Calculated properties

* Ag1 Cd2 In1 S4 [I-42m]: r2SCAN+rVV10 and r2SCAN vibrational frequency with the highest IR intensity 235 cm^-1, I_IR of the strongest band 738 km/mol, sum of IR intensities 2142 km/mol, highest LO frequency of the IR-active modes 337 cm^-1
* S3 Sr1 [P-421m]: r²SCAN vibrational frequency with the highest IR intensity 98 cm^-1, I_IR of the strongest band 152 km/mol, sum of IR intensities 750 km/mol, highest LO frequency of the IR-active modes 471 cm^-1
* Ag3 Se4 V1 [P-43m]: r2SCAN+rVV10 and r2SCAN vibrational frequency with the highest IR intensity 306 cm^-1, I_IR of the strongest band 218 km/mol, sum of IR intensities 286 km/mol, highest LO frequency of the IR-active modes 310 cm^-1
* F6 Sn1 V1 Zn1 [P-31c]: r2SCAN+U and HSE06 vibrational frequency with the highest IR intensity 376 cm^-1, I_IR of the strongest band 666 km/mol, sum of IR intensities 2786 km/mol, highest LO frequency of the IR-active modes 481 cm^-1
* Ba1 Cu1 Se1 Te2 Y1 [Cmcm]: r2SCAN+rVV10 and r2SCAN vibrational frequency with the highest IR intensity 142 cm^-1, I_IR of the strongest band 364 km/mol, sum of IR intensities 1211 km/mol, highest LO frequency of the IR-active modes 214 cm^-1
* S4 Sr1 Tb2 [Pnma]: r²SCAN vibrational frequency with the highest IR intensity 184 cm^-1, I_IR of the strongest band 1174 km/mol, sum of IR intensities 3331 km/mol, highest LO frequency of the IR-active modes 351 cm^-1
* Ag(O2)2F [C2/m]: r2SCAN+rVV10 and HSE06 vibrational frequency with the highest IR intensity 563 cm^-1, I_IR of the strongest band 133 km/mol, sum of IR intensities 197 km/mol, highest LO frequency of the IR-active modes 1488 cm^-1
* Ca2CuF8 [C2/m]: r2SCAN and HSE06 vibrational frequency with the highest IR intensity 297 cm^-1, I_IR of the strongest band 568 km/mol, sum of IR intensities 2715 km/mol, highest LO frequency of the IR-active modes 721 cm^-1
* CrAsS [P213]: r2SCAN and HSE06 vibrational frequency with the highest IR intensity 312 cm^-1, I_IR of the strongest band 150 km/mol, sum of IR intensities 275 km/mol, highest LO frequency of the IR-active modes 359 cm^-1
* Ba1 F12 Ta2 [P1]: r²SCAN vibrational frequency with the highest IR intensity 484 cm^-1, I_IR of the strongest band 475 km/mol, sum of IR intensities 3857 km/mol, highest LO frequency of the IR-active modes 720 cm^-1
* C1 Mg1 N2 [P63/mmc]: r²SCAN vibrational frequency with the highest IR intensity 2139 cm^-1, I_IR of the strongest band 2357 km/mol, sum of IR intensities 3779 km/mol, highest LO frequency of the IR-active modes 2284 cm^-1
* Er3 Pr1 S6 [P21/m]: r²SCAN vibrational frequency with the highest IR intensity 188 cm^-1, I_IR of the strongest band 1345 km/mol, sum of IR intensities 4869 km/mol, highest LO frequency of the IR-active modes 352 cm^-1